Calculated properties

Compound, Symmetry, System, Method, Result
Nb5C4N, R-3m, "neutral N on the C site (NC) (site 2 of 2), 40-atom cell", GAM, electronic DOS in a window of about ±0.4 eV centered on the Fermi energy 0.406 states/eV per atom
Co2GaGe, Fm-3m, -, DFT (PBEsol), electronic DOS in a window of about ±0.4 eV centered on the Fermi energy 0.549 states/eV per atom; spin polarization around the Fermi energy 7.57 %; maximum atom-resolved spin moment 0.608 Bohr magnetons
Hf6CN2, P-31m, "neutral vacant N site (VN), 27-atom cell", optB88-vdW, electronic DOS in a window of about ±0.4 eV centered on the Fermi energy 0.743 states/eV per atom
VPtGa, Cmcm, "W-on-vanadium substitution (W(V)), 1 in 8", rMS-RPBEl, electronic DOS in a window of about ±0.4 eV centered on the Fermi energy 0.601 states/eV per atom; spin polarization around the Fermi energy 1.84 %; total spin magnetic moment of the cell 0.875 Bohr magnetons; maximum atom-resolved spin moment 1.943 Bohr magnetons
LaRhNiSnSb, P4/nmm, "neutral Rh on the Sb site (RhSb), 30-atom cell", r2SCAN meta-GGA, electronic DOS in a window of about ±0.4 eV centered on the Fermi energy 0.629 states/eV per atom
Ba5Ca, P-62m, -, DFT-LDA, electronic DOS in a window of about ±0.4 eV centered on the Fermi energy 1.534 states/eV per atom
Nb10Sn7, P-31m, "neutral Nb interstitial, 34-atom cell", DFT (PBEsol), electronic DOS in a window of about ±0.4 eV centered on the Fermi energy 0.644 states/eV per atom
Ag6Al5, Cm, "Ge-on-Al substitution (GeAl) (next to 4 Ag and 8 Al), 1 in 15", r2SCAN+SOC, electronic DOS in a window of about ±0.4 eV centered on the Fermi energy 0.298 states/eV per atom
211 MAX phase Nb2AlC, -, "Mg-on-Al substitution (MgAl), 12.5% Mg", BEEF-vdW, electronic DOS in a window of about ±0.4 eV centered on the Fermi energy 0.390 states/eV per atom
Ge2SbS3, P-1, "neutral vacant Sb site (VSb), 36-atom cell", DFT-LDA, electronic DOS in a window of about ±0.4 eV centered on the Fermi energy 0.216 states/eV per atom
Sr2Au3Sn4Ge, P-4m2, "neutral Ge on the Au site (GeAu) (5-fold site), 30-atom cell", r2SCAN meta-GGA, electronic DOS in a window of about ±0.4 eV centered on the Fermi energy 0.322 states/eV per atom
La6Sn2NO, Fm-3m, "C-on-N substitution (CN), 1 in 4", HSE06 hybrid DFT, electronic DOS in a window of about ±0.4 eV centered on the Fermi energy 0.554 states/eV per atom